DFT results

AgBiSCl2 (space group Cmcm) was studied in HSE06+SOC, where its electrical conductivity per relaxation time σ/τ of the undoped material at 900 K equals 0.00058 ×10¹⁸ per Ω m s.